Relaxed structures from a DFT study of interstitial B at the Si core of the basal 90° Shockley partial in SiC (P63mc)

They can include metastable forms and reference structures, such as a clean host or a free molecule. Learned potentials proposed many of the starting structures, and made any amorphous part.

The defect in the dipole's cell (BC448Si448, charge +1), relaxed in r2SCAN:
897
Lattice="19.5304 -20.1947 -1.4829 17.7455 20.1947 1.5496 0 0 12.3107" pbc="T T T"
C 7.012 -2.982 -0.083
Si 5.335 -2.255 -0.1
C 19.115 -17.965 -0.026
Si 20.914 -17.343 -0.029
C 15.706 -15.402 -0.004
C 20.991 -15.449 -0.006
Si 17.479 -14.787 -0.001
Si 22.784 -14.827 -0.001
C 17.506 -12.899 0.017
C 22.818 -12.922 0.024
Si 15.742 -12.269 0.018
Si 21.045 -12.286 0.023
Si 26.39 -12.317 0.046
C 10.428 -10.42 0.025
C 15.736 -10.393 0.035
C 21.051 -10.391 0.04
Si 13.963 -9.776 0.035
Si 19.271 -9.759 0.041
Si 24.616 -9.753 0.048
C 8.646 -7.955 0.006
Si 10.418 -7.358 0.038
Si 6.934 -4.854 -0.031
Si 28.149 -4.598 0.027
C 33.704 -2.791 0.017
C 28.104 -2.621 -0.016
Si 31.931 -2.109 0.003
C 26.397 -10.398 0.052
C 13.938 -7.9 0.052
C 19.246 -7.863 0.059
C 24.607 -7.836 0.061
C 29.967 -7.819 0.056
Si 15.693 -7.257 0.06
Si 21.016 -7.233 0.062
Si 26.388 -7.189 0.062
C 10.41 -5.509 0.062
C 15.64 -5.374 0.083
C 20.96 -5.341 0.08
C 26.363 -5.267 0.07
C 31.791 -5.284 0.051
Si 12.136 -4.819 0.084
Si 17.387 -4.727 0.086
Si 22.727 -4.699 0.084
C 12.082 -2.934 0.13
C 17.273 -2.835 0.107
C 22.61 -2.804 0.105
Si 15.477 -2.218 0.119
Si 20.781 -2.188 0.104
Si 26.164 -2.101 0.082
C 15.253 -0.333 0.146
C 20.566 -0.305 0.119
Si 18.761 0.323 0.117
Si 23.986 0.361 0.133
Si 10.319 -2.408 0.156
C 25.745 -0.25 0.172
Si 13.425 0.279 0.195
C 9.897 -0.575 0.453
C 8.311 -0.56 1.102
B 29.574 0.059 1.218
Si 7.89 -2.393 1.443
C 2.938 -0.318 1.417
Si 4.766 0.292 1.368
C 4.945 2.183 1.433
Si 6.784 2.767 1.44
Si 18.267 -17.323 1.518
C 23.663 -15.471 1.534
C 18.34 -15.434 1.535
Si 14.85 -14.76 1.54
Si 20.122 -14.808 1.537
Si 7.765 -7.352 1.538
C 7.778 -5.497 1.522
C 4.438 -2.877 1.45
Si 2.716 -2.214 1.455
Si 34.667 -2.175 1.538
C 34.894 -0.282 1.503
Si 36.7 0.339 1.509
Si 31.494 0.486 1.502
C 31.619 2.344 1.524
Si 33.398 2.917 1.528
Si 28.183 2.975 1.529
C 6.824 4.676 1.496
Si 29.953 5.448 1.548
Si 10.428 10.439 1.546
C 15.797 12.315 1.536
C 21.099 12.281 1.536
Si 17.584 12.933 1.532
Si 22.871 12.884 1.536
Si 12.232 12.989 1.541
C 17.642 14.827 1.513
C 22.908 14.761 1.513
Si 14.087 15.501 1.518
Si 19.435 15.452 1.505
C 19.554 17.349 1.475
Si 17.813 17.998 1.48
C 14.862 -12.884 1.556
C 20.156 -12.91 1.558
C 25.49 -12.946 1.578
Si 13.094 -12.268 1.556
Si 18.389 -12.277 1.56
Si 23.714 -12.298 1.568
C 13.087 -10.405 1.569
C 18.389 -10.391 1.577
C 23.723 -10.393 1.583
Si 11.312 -9.806 1.567
Si 16.613 -9.761 1.578
Si 21.94 -9.757 1.583
Si 27.288 -9.752 1.594
C 11.3 -7.946 1.577
C 16.585 -7.874 1.596
C 21.921 -7.853 1.599
C 27.288 -7.822 1.6
Si 13.051 -7.297 1.593
Si 18.348 -7.242 1.601
Si 23.698 -7.217 1.603
Si 29.07 -7.175 1.593
C 13.016 -5.424 1.619
C 18.289 -5.355 1.62
C 23.654 -5.316 1.619
C 29.064 -5.229 1.586
Si 9.54 -4.918 1.602
Si 14.748 -4.751 1.626
Si 20.046 -4.715 1.623
Si 25.431 -4.66 1.623
Si 30.878 -4.623 1.578
C 19.927 -2.822 1.642
C 30.89 -2.64 1.562
Si 18.118 -2.201 1.646
Si 23.468 -2.164 1.649
Si 28.948 -2.149 1.583
C 10.512 2.085 1.648
C 15.937 2.203 1.645
C 21.248 2.226 1.632
C 26.474 2.294 1.611
Si 12.304 2.77 1.646
Si 17.698 2.838 1.632
Si 22.985 2.872 1.628
C 12.238 4.674 1.603
C 17.614 4.727 1.606
C 22.923 4.754 1.601
C 28.188 4.831 1.551
Si 8.63 5.287 1.562
Si 14.021 5.333 1.601
Si 19.378 5.365 1.6
Si 24.666 5.419 1.59
C 8.638 7.22 1.556
C 13.992 7.243 1.578
C 19.339 7.257 1.579
C 24.645 7.289 1.576
C 29.954 7.315 1.565
Si 12.204 7.867 1.57
Si 17.558 7.881 1.576
Si 22.87 7.889 1.576
Si 28.181 7.919 1.566
C 12.205 9.783 1.554
C 17.549 9.773 1.558
C 22.857 9.761 1.561
Si 15.775 10.411 1.554
Si 21.089 10.394 1.556
Si 26.397 10.377 1.566
C 9.557 -3.088 1.666
C 14.648 -2.859 1.657
C 25.338 -2.755 1.65
Si 12.865 -2.26 1.679
C 17.916 -0.316 1.66
C 23.207 -0.285 1.687
Si 16.102 0.31 1.676
Si 21.406 0.335 1.663
Si 26.538 0.411 1.698
C 12.576 -0.377 1.761
C 28.258 -0.241 1.853
Si 10.705 0.185 1.892
Si 7.496 0.206 2.749
C 5.623 -0.361 2.879
Si 20.916 -17.343 3.05
Si 6.934 -4.854 3.046
C 7.012 -2.981 2.995
Si 5.335 -2.255 2.977
C 32.294 -0.237 3.025
Si 2.084 0.322 2.965
Si 34.084 0.362 3.046
C 7.689 2.105 2.969
C 2.25 2.214 2.988
Si 4.065 2.826 2.98
Si 5.935 5.331 3.036
C 20.288 14.806 3.048
Si 22.07 15.42 3.043
Si 16.776 15.469 3.047
C 16.89 17.368 3.023
C 19.119 -17.966 3.054
C 15.702 -15.415 3.075
C 20.992 -15.449 3.072
Si 17.477 -14.793 3.078
Si 22.784 -14.827 3.077
C 17.504 -12.903 3.095
C 22.818 -12.922 3.102
Si 15.742 -12.269 3.098
Si 21.046 -12.286 3.101
Si 26.39 -12.317 3.124
C 10.427 -10.417 3.102
C 15.736 -10.393 3.114
C 21.051 -10.391 3.118
C 26.397 -10.399 3.13
Si 13.962 -9.776 3.113
Si 19.272 -9.759 3.12
Si 24.615 -9.755 3.126
C 8.646 -7.954 3.083
C 13.938 -7.899 3.129
C 19.246 -7.863 3.137
C 24.606 -7.839 3.14
C 29.968 -7.822 3.131
Si 10.418 -7.357 3.116
Si 15.693 -7.257 3.138
Si 21.016 -7.233 3.141
Si 26.385 -7.195 3.143
C 10.41 -5.509 3.14
C 31.797 -5.292 3.104
C 33.72 -2.799 3.077
Si 31.955 -2.118 3.082
C 34.228 2.253 3.064
C 29.034 2.432 3.1
Si 9.547 2.692 3.139
Si 25.591 2.934 3.15
Si 30.808 2.985 3.081
C 9.531 4.627 3.119
C 14.936 4.712 3.145
C 20.276 4.736 3.142
C 25.559 4.801 3.119
C 30.825 4.838 3.091
Si 11.322 5.298 3.132
Si 16.709 5.355 3.14
Si 22.03 5.378 3.136
Si 27.306 5.457 3.093
C 11.312 7.223 3.111
C 16.671 7.254 3.118
C 21.996 7.263 3.117
C 27.298 7.317 3.101
Si 9.531 7.865 3.096
Si 14.884 7.876 3.114
Si 20.219 7.882 3.115
Si 25.521 7.907 3.109
C 9.535 9.79 3.085
C 14.88 9.777 3.095
C 20.207 9.766 3.098
C 25.511 9.767 3.105
Si 13.103 10.422 3.089
Si 18.438 10.404 3.093
Si 23.738 10.382 3.098
C 13.122 12.339 3.075
C 18.456 12.3 3.073
C 23.738 12.255 3.08
Si 20.234 12.917 3.071
Si 14.917 12.951 3.071
C 14.969 14.851 3.053
C 15.64 -5.375 3.161
C 20.961 -5.341 3.159
C 26.361 -5.278 3.158
Si 12.136 -4.819 3.161
Si 17.386 -4.727 3.163
Si 22.727 -4.699 3.164
Si 28.151 -4.63 3.153
C 12.082 -2.934 3.208
C 17.272 -2.835 3.184
C 22.611 -2.804 3.187
C 28.109 -2.692 3.175
Si 10.319 -2.408 3.234
Si 15.476 -2.218 3.197
Si 20.783 -2.19 3.184
Si 26.192 -2.104 3.213
C 15.252 -0.333 3.224
C 20.572 -0.306 3.2
Si 18.764 0.323 3.196
Si 24.048 0.363 3.233
Si 29.064 0.629 3.167
C 13.245 2.172 3.197
C 18.605 2.215 3.174
C 23.878 2.251 3.167
Si 15.018 2.819 3.179
Si 20.355 2.85 3.167
C 25.866 -0.228 3.298
Si 13.425 0.279 3.273
C 9.897 -0.574 3.53
C 8.31 -0.56 4.18
Si 4.766 0.292 4.446
C 4.438 -2.877 4.528
Si 7.89 -2.393 4.521
Si 2.716 -2.214 4.533
C 2.938 -0.318 4.495
C 29.798 -0.241 4.53
C 4.945 2.183 4.511
Si 6.784 2.767 4.518
C 18.017 19.894 4.53
Si 18.266 -17.327 4.597
C 23.663 -15.471 4.612
C 18.339 -15.437 4.613
Si 14.843 -14.769 4.616
Si 20.121 -14.809 4.615
C 14.86 -12.89 4.633
C 20.155 -12.911 4.636
Si 13.095 -12.265 4.635
Si 18.388 -12.279 4.638
Si 23.715 -12.297 4.647
C 13.088 -10.403 4.649
Si 11.312 -9.806 4.645
Si 7.765 -7.352 4.616
C 7.778 -5.497 4.6
C 31.011 -2.766 4.634
Si 34.674 -2.181 4.615
Si 29.226 -2.09 4.628
C 34.908 -0.286 4.59
Si 36.708 0.337 4.592
Si 31.535 0.394 4.584
C 31.617 2.285 4.606
Si 33.393 2.897 4.61
Si 28.166 3.053 4.644
C 6.824 4.676 4.573
C 28.183 4.885 4.634
Si 8.63 5.287 4.639
Si 29.955 5.466 4.633
C 8.638 7.22 4.634
C 24.647 7.289 4.649
C 29.957 7.328 4.644
Si 12.205 7.866 4.648
Si 28.18 7.923 4.643
C 12.205 9.782 4.63
C 17.549 9.773 4.635
C 22.857 9.761 4.639
Si 10.428 10.437 4.623
Si 15.775 10.411 4.63
Si 21.089 10.395 4.633
Si 26.396 10.379 4.643
C 15.797 12.314 4.611
C 21.099 12.281 4.613
Si 17.584 12.933 4.608
Si 22.871 12.885 4.614
Si 12.234 12.984 4.606
C 17.642 14.826 4.588
C 22.908 14.761 4.591
Si 14.093 15.496 4.587
Si 19.435 15.452 4.582
C 19.555 17.349 4.551
Si 17.814 17.998 4.554
C 25.491 -12.946 4.656
C 18.388 -10.392 4.655
C 23.724 -10.392 4.662
Si 16.613 -9.762 4.656
Si 21.94 -9.757 4.661
Si 27.289 -9.753 4.673
C 11.299 -7.946 4.655
C 16.585 -7.874 4.674
C 21.922 -7.853 4.677
C 27.292 -7.825 4.679
Si 13.051 -7.297 4.67
Si 18.347 -7.242 4.679
Si 23.699 -7.217 4.681
Si 29.078 -7.186 4.677
C 13.015 -5.424 4.696
C 18.289 -5.356 4.698
C 23.654 -5.317 4.699
C 29.094 -5.256 4.673
Si 9.54 -4.918 4.68
Si 14.748 -4.751 4.704
Si 20.045 -4.716 4.701
Si 25.429 -4.659 4.706
Si 30.927 -4.667 4.657
C 9.556 -3.088 4.744
C 14.647 -2.859 4.734
C 19.926 -2.823 4.72
C 25.33 -2.757 4.741
Si 18.118 -2.202 4.724
Si 23.472 -2.165 4.732
C 17.915 -0.317 4.736
Si 21.418 0.336 4.737
C 10.511 2.085 4.726
C 15.937 2.203 4.722
C 21.253 2.226 4.707
C 26.446 2.386 4.702
Si 12.304 2.77 4.723
Si 17.699 2.838 4.709
Si 22.991 2.872 4.702
C 12.238 4.674 4.681
C 17.615 4.727 4.683
C 22.925 4.754 4.675
Si 14.021 5.333 4.678
Si 19.378 5.365 4.677
Si 24.669 5.418 4.66
C 13.992 7.243 4.655
C 19.339 7.257 4.657
Si 17.558 7.881 4.654
Si 22.87 7.889 4.652
Si 12.864 -2.26 4.756
C 12.575 -0.377 4.839
C 23.23 -0.284 4.764
Si 16.102 0.31 4.753
Si 26.658 0.539 4.878
Si 10.705 0.185 4.969
Si 7.495 0.206 5.827
Si 28.877 0.546 5.922
C 5.623 -0.361 5.957
Si 2.086 0.321 6.045
C 7.689 2.104 6.047
C 19.119 -17.967 6.133
Si 20.915 -17.344 6.128
Si 6.934 -4.854 6.124
C 7.011 -2.981 6.073
Si 5.334 -2.255 6.055
C 32.311 -0.267 6.117
Si 34.089 0.353 6.136
C 2.252 2.213 6.066
C 34.229 2.244 6.145
C 29.02 2.395 6.137
Si 4.065 2.826 6.059
Si 30.784 2.953 6.146
Si 5.936 5.331 6.114
C 13.121 12.339 6.148
Si 14.918 12.948 6.146
Si 20.233 12.917 6.148
C 14.97 14.846 6.127
C 20.288 14.806 6.126
Si 22.07 15.421 6.121
Si 16.778 15.467 6.123
C 16.896 17.364 6.098
C 15.697 -15.421 6.15
C 20.992 -15.45 6.15
Si 17.472 -14.797 6.154
Si 22.784 -14.827 6.155
C 17.502 -12.905 6.173
C 22.818 -12.922 6.18
Si 15.74 -12.272 6.175
Si 21.045 -12.286 6.179
Si 26.391 -12.317 6.202
C 10.428 -10.415 6.181
C 15.736 -10.395 6.191
C 21.051 -10.391 6.196
C 26.398 -10.399 6.208
Si 13.962 -9.776 6.191
Si 19.271 -9.759 6.197
Si 24.618 -9.752 6.204
C 8.646 -7.954 6.161
C 13.938 -7.899 6.208
C 19.246 -7.864 6.214
C 24.612 -7.834 6.217
C 29.973 -7.83 6.214
Si 10.417 -7.358 6.194
Si 15.692 -7.257 6.216
Si 21.016 -7.233 6.219
Si 26.395 -7.186 6.22
C 10.41 -5.509 6.218
C 15.639 -5.375 6.238
C 20.96 -5.342 6.236
C 26.378 -5.261 6.231
C 31.813 -5.317 6.195
Si 12.136 -4.819 6.239
Si 17.385 -4.727 6.241
Si 22.726 -4.698 6.241
Si 28.176 -4.59 6.203
C 33.748 -2.813 6.163
C 28.174 -2.609 6.175
Si 31.988 -2.152 6.161
C 18.605 2.215 6.25
C 23.871 2.257 6.248
Si 9.547 2.692 6.217
Si 20.356 2.85 6.242
Si 25.57 2.967 6.236
C 9.531 4.627 6.196
C 14.936 4.712 6.223
C 20.277 4.736 6.218
C 25.549 4.827 6.205
C 30.819 4.821 6.162
Si 11.322 5.297 6.21
Si 16.709 5.355 6.217
Si 22.031 5.379 6.212
Si 27.298 5.478 6.177
C 11.312 7.222 6.189
C 16.671 7.254 6.196
C 21.997 7.264 6.194
C 27.295 7.331 6.182
Si 9.532 7.864 6.173
Si 14.884 7.875 6.191
Si 20.22 7.883 6.192
Si 25.518 7.912 6.187
C 9.537 9.789 6.163
C 14.88 9.777 6.172
C 20.207 9.766 6.175
C 25.509 9.77 6.182
Si 13.103 10.421 6.165
Si 18.437 10.404 6.17
Si 23.736 10.384 6.175
C 18.456 12.3 6.151
C 23.737 12.257 6.158
C 12.082 -2.934 6.286
C 17.271 -2.835 6.261
C 22.608 -2.804 6.263
Si 10.319 -2.408 6.311
Si 15.475 -2.218 6.274
Si 20.781 -2.19 6.26
Si 26.222 -2.082 6.269
C 15.251 -0.333 6.301
C 20.574 -0.306 6.271
Si 13.425 0.279 6.35
Si 18.764 0.323 6.27
Si 24.057 0.369 6.312
C 13.245 2.172 6.274
Si 15.018 2.819 6.256
C 25.871 -0.217 6.392
C 9.896 -0.574 6.608
C 8.31 -0.56 7.258
C 29.65 -0.202 7.461
Si 4.766 0.292 7.525
C 4.438 -2.877 7.606
Si 7.89 -2.393 7.598
Si 2.715 -2.214 7.612
C 2.938 -0.319 7.575
Si 31.443 0.389 7.609
C 4.945 2.183 7.589
Si 6.784 2.767 7.596
C 19.556 17.348 7.629
Si 17.816 17.996 7.634
C 18.022 19.892 7.612
Si 18.26 -17.328 7.672
C 23.663 -15.472 7.69
C 18.336 -15.438 7.69
Si 14.839 -14.772 7.691
Si 20.119 -14.81 7.692
C 14.859 -12.892 7.71
C 20.154 -12.912 7.713
C 25.491 -12.946 7.734
Si 13.094 -12.268 7.711
Si 18.387 -12.28 7.715
Si 23.715 -12.297 7.724
C 13.087 -10.405 7.726
C 18.388 -10.393 7.732
C 23.724 -10.391 7.739
Si 11.312 -9.806 7.724
Si 16.613 -9.763 7.733
Si 21.941 -9.756 7.738
Si 27.29 -9.751 7.75
C 11.3 -7.946 7.734
Si 7.765 -7.352 7.694
Si 13.051 -7.297 7.749
Si 29.077 -7.177 7.749
C 7.778 -5.497 7.678
C 29.091 -5.239 7.74
Si 30.924 -4.661 7.731
C 31.004 -2.757 7.705
Si 34.682 -2.184 7.697
Si 29.214 -2.057 7.671
C 34.913 -0.291 7.673
Si 36.709 0.335 7.673
C 31.6 2.277 7.671
Si 33.378 2.888 7.682
Si 28.165 3.029 7.688
C 6.825 4.676 7.651
C 28.181 4.872 7.701
Si 8.63 5.287 7.717
Si 24.661 5.431 7.742
Si 29.952 5.458 7.703
C 8.638 7.22 7.712
C 13.993 7.242 7.733
C 19.34 7.258 7.734
C 24.643 7.298 7.729
C 29.955 7.323 7.719
Si 12.206 7.865 7.725
Si 17.558 7.881 7.731
Si 22.868 7.893 7.73
Si 28.18 7.925 7.722
C 12.208 9.781 7.708
C 17.549 9.773 7.713
C 22.855 9.764 7.717
Si 10.43 10.434 7.703
Si 15.775 10.41 7.708
Si 21.087 10.396 7.711
Si 26.395 10.378 7.721
C 15.796 12.314 7.69
C 21.098 12.282 7.691
Si 17.583 12.932 7.686
Si 22.87 12.885 7.692
Si 12.241 12.973 7.692
C 17.642 14.826 7.666
C 22.907 14.762 7.669
Si 14.103 15.484 7.669
Si 19.435 15.451 7.66
C 16.584 -7.874 7.751
C 21.924 -7.852 7.754
C 27.294 -7.822 7.755
Si 18.347 -7.243 7.756
Si 23.701 -7.214 7.758
C 13.015 -5.424 7.774
C 18.288 -5.356 7.775
C 23.658 -5.314 7.773
Si 9.54 -4.918 7.758
Si 14.748 -4.751 7.782
Si 20.044 -4.716 7.778
Si 25.436 -4.652 7.775
C 9.556 -3.088 7.822
C 14.648 -2.859 7.812
C 19.923 -2.823 7.795
C 25.344 -2.75 7.799
Si 12.864 -2.26 7.834
Si 18.116 -2.202 7.8
Si 23.474 -2.162 7.801
C 17.913 -0.316 7.81
C 23.218 -0.283 7.833
Si 16.101 0.31 7.829
Si 21.411 0.337 7.811
C 10.512 2.085 7.803
C 15.937 2.203 7.799
C 21.247 2.228 7.785
C 26.431 2.39 7.777
Si 12.304 2.77 7.801
Si 17.699 2.838 7.786
Si 22.983 2.875 7.781
C 12.239 4.674 7.758
C 17.615 4.727 7.76
C 22.922 4.757 7.754
Si 14.021 5.333 7.756
Si 19.379 5.365 7.754
C 12.576 -0.377 7.916
Si 10.705 0.185 8.047
Si 26.621 0.544 7.99
Si 7.496 0.206 8.905
Si 28.834 0.55 8.918
C 5.624 -0.361 9.035
Si 5.335 -2.255 9.133
Si 2.085 0.321 9.124
C 7.69 2.104 9.125
C 2.251 2.213 9.145
Si 4.065 2.826 9.136
C 19.113 -17.967 9.208
Si 20.913 -17.344 9.205
C 20.991 -15.45 9.227
C 15.695 -15.42 9.227
Si 17.471 -14.796 9.231
Si 22.783 -14.827 9.232
C 8.646 -7.955 9.239
Si 6.934 -4.854 9.202
C 7.011 -2.981 9.15
C 33.736 -2.807 9.241
C 28.158 -2.607 9.237
Si 31.973 -2.145 9.23
C 32.262 -0.259 9.16
Si 34.058 0.354 9.196
C 34.219 2.244 9.217
C 29.011 2.393 9.198
Si 30.774 2.949 9.209
C 30.816 4.819 9.235
Si 5.936 5.331 9.191
Si 27.299 5.47 9.247
C 9.537 9.788 9.241
Si 13.105 10.418 9.246
Si 18.437 10.404 9.249
C 13.125 12.332 9.233
C 18.455 12.301 9.229
C 23.738 12.256 9.235
Si 14.919 12.946 9.228
Si 20.233 12.917 9.226
C 14.975 14.844 9.212
C 20.287 14.807 9.204
Si 22.07 15.42 9.199
Si 16.78 15.465 9.204
C 16.901 17.363 9.181
C 17.502 -12.905 9.25
C 22.817 -12.922 9.257
Si 15.739 -12.272 9.251
Si 21.045 -12.286 9.255
Si 26.391 -12.317 9.28
C 10.428 -10.42 9.26
C 15.736 -10.395 9.268
C 21.051 -10.391 9.273
C 26.398 -10.398 9.285
Si 13.962 -9.777 9.269
Si 19.271 -9.759 9.274
Si 24.617 -9.752 9.281
C 13.938 -7.9 9.285
C 19.246 -7.864 9.291
C 24.611 -7.834 9.294
C 29.971 -7.824 9.289
Si 10.418 -7.358 9.272
Si 15.692 -7.257 9.293
Si 21.016 -7.233 9.295
Si 26.393 -7.185 9.295
C 10.41 -5.509 9.295
C 15.64 -5.375 9.316
C 20.959 -5.342 9.312
C 26.375 -5.262 9.304
C 31.808 -5.31 9.275
Si 12.136 -4.819 9.317
Si 17.386 -4.727 9.318
Si 22.725 -4.699 9.315
Si 28.169 -4.583 9.27
C 17.271 -2.835 9.339
C 22.604 -2.805 9.332
Si 20.778 -2.189 9.333
Si 26.208 -2.086 9.339
C 20.562 -0.305 9.343
Si 18.759 0.323 9.345
C 18.603 2.216 9.328
C 23.861 2.257 9.325
Si 9.548 2.692 9.295
Si 15.018 2.819 9.334
Si 20.353 2.851 9.321
Si 25.56 2.975 9.307
C 9.531 4.627 9.274
C 14.936 4.712 9.301
C 20.276 4.737 9.297
C 25.545 4.831 9.282
Si 11.323 5.298 9.288
Si 16.71 5.355 9.295
Si 22.03 5.381 9.291
C 11.313 7.223 9.267
C 16.672 7.254 9.273
C 21.997 7.265 9.273
C 27.296 7.326 9.259
Si 9.532 7.864 9.252
Si 14.885 7.875 9.269
Si 20.219 7.883 9.271
Si 25.519 7.91 9.267
C 14.882 9.776 9.251
C 20.206 9.766 9.253
C 25.51 9.769 9.261
Si 23.736 10.384 9.253
C 12.082 -2.934 9.363
Si 10.319 -2.408 9.389
Si 15.476 -2.218 9.352
C 15.252 -0.333 9.379
Si 13.425 0.279 9.428
Si 24.023 0.367 9.386
C 13.245 2.172 9.352
C 25.819 -0.228 9.467
C 9.897 -0.574 9.686
C 8.311 -0.56 10.335
C 29.645 -0.216 10.438
Si 4.767 0.292 10.602
Si 18.26 -17.326 10.748
C 4.438 -2.877 10.684
Si 7.89 -2.393 10.676
Si 2.716 -2.214 10.69
Si 29.199 -2.057 10.728
C 2.939 -0.319 10.652
C 34.885 -0.285 10.744
Si 36.695 0.337 10.748
Si 31.426 0.397 10.669
C 4.945 2.183 10.666
C 31.596 2.281 10.74
Si 6.784 2.767 10.673
Si 28.158 3.029 10.746
C 6.825 4.676 10.729
C 17.641 14.826 10.748
C 22.907 14.761 10.747
Si 14.098 15.489 10.747
Si 19.435 15.451 10.74
C 19.555 17.349 10.71
Si 17.814 17.997 10.715
C 18.019 19.892 10.694
C 23.663 -15.471 10.767
C 18.337 -15.436 10.767
Si 14.842 -14.768 10.769
Si 20.12 -14.809 10.769
C 14.859 -12.89 10.788
C 20.155 -12.911 10.79
C 25.49 -12.946 10.811
Si 13.093 -12.27 10.789
Si 18.388 -12.278 10.791
Si 23.715 -12.297 10.801
C 13.087 -10.406 10.804
C 18.388 -10.391 10.809
C 23.724 -10.391 10.816
Si 11.312 -9.807 10.801
Si 16.613 -9.762 10.81
Si 21.94 -9.757 10.816
Si 27.289 -9.751 10.827
C 11.3 -7.947 10.811
C 16.585 -7.874 10.829
C 21.921 -7.854 10.831
C 27.291 -7.821 10.832
Si 7.765 -7.353 10.772
Si 13.051 -7.297 10.826
Si 18.347 -7.242 10.833
Si 23.698 -7.217 10.835
Si 29.074 -7.174 10.824
C 7.778 -5.497 10.755
C 23.651 -5.318 10.849
C 29.084 -5.236 10.813
Si 9.54 -4.919 10.835
Si 25.425 -4.661 10.845
Si 30.915 -4.651 10.808
C 30.988 -2.746 10.783
Si 34.662 -2.178 10.777
C 26.423 2.391 10.841
Si 33.374 2.89 10.755
C 12.239 4.674 10.836
C 17.615 4.727 10.838
C 22.922 4.757 10.834
C 28.182 4.868 10.777
Si 8.63 5.287 10.795
Si 14.021 5.333 10.834
Si 19.378 5.365 10.833
Si 24.665 5.422 10.826
Si 29.953 5.456 10.777
C 8.638 7.22 10.789
C 13.993 7.242 10.811
C 19.339 7.257 10.812
C 24.646 7.292 10.811
C 29.956 7.32 10.796
Si 12.205 7.866 10.804
Si 17.558 7.881 10.809
Si 22.869 7.89 10.81
Si 28.18 7.919 10.8
C 12.207 9.783 10.788
C 17.549 9.773 10.791
C 22.856 9.762 10.795
Si 10.429 10.437 10.779
Si 15.775 10.411 10.787
Si 21.088 10.395 10.789
Si 26.396 10.377 10.799
C 15.796 12.315 10.771
C 21.098 12.281 10.769
Si 17.583 12.933 10.766
Si 22.87 12.885 10.77
Si 12.239 12.978 10.77
C 13.015 -5.424 10.852
C 18.289 -5.355 10.853
Si 14.748 -4.751 10.859
Si 20.046 -4.715 10.856
C 9.557 -3.088 10.899
C 14.648 -2.859 10.89
C 19.927 -2.822 10.874
C 25.318 -2.765 10.86
Si 12.865 -2.26 10.912
Si 18.118 -2.201 10.878
Si 23.458 -2.164 10.871
C 17.915 -0.316 10.89
C 23.178 -0.286 10.902
Si 16.102 0.31 10.908
Si 21.392 0.336 10.884
C 10.512 2.085 10.881
C 15.937 2.203 10.877
C 21.244 2.228 10.864
Si 12.305 2.77 10.878
Si 17.698 2.838 10.865
Si 22.981 2.877 10.86
C 12.576 -0.377 10.994
Si 26.565 0.54 11.027
Si 10.705 0.185 11.125
Si 28.788 0.566 11.813
Si 7.496 0.206 11.982
C 5.624 -0.361 12.112
Si 2.083 0.322 12.199
C 7.69 2.104 12.202
C 2.25 2.214 12.221
Si 4.065 2.826 12.213
C 32.228 -0.229 12.252
Si 34.048 0.363 12.276
C 34.216 2.251 12.295
C 29.022 2.383 12.266
Si 30.784 2.954 12.281
C 30.817 4.82 12.312
Si 5.935 5.331 12.269
Si 27.305 5.453 12.333
C 11.312 7.223 12.344
C 27.298 7.313 12.339
Si 9.532 7.865 12.329
Si 14.884 7.876 12.347
Si 20.219 7.882 12.348
Si 25.521 7.906 12.346
C 9.536 9.79 12.318
C 14.88 9.778 12.329
C 20.207 9.766 12.331
C 25.512 9.766 12.339
Si 13.102 10.423 12.326
Si 18.437 10.404 12.326
Si 23.738 10.382 12.331
C 13.12 12.342 12.315
C 18.456 12.3 12.307
C 23.739 12.255 12.313
Si 20.234 12.917 12.304
Si 14.916 12.951 12.308
C 20.288 14.806 12.282
C 14.967 14.851 12.293
Si 22.07 15.42 12.277
Si 16.775 15.469 12.283
C 16.888 17.368 12.261
C 13.245 2.172 12.43
C 18.603 2.215 12.407
C 23.865 2.254 12.403
Si 9.548 2.692 12.372
Si 15.018 2.819 12.412
Si 20.353 2.85 12.4
Si 25.577 2.945 12.391
C 9.531 4.627 12.352
C 14.936 4.712 12.379
C 20.276 4.736 12.376
C 25.553 4.809 12.369
Si 11.322 5.298 12.366
Si 16.709 5.355 12.373
Si 22.03 5.379 12.37
C 16.671 7.254 12.351
C 21.996 7.264 12.351
C 18.016 19.893 13.765
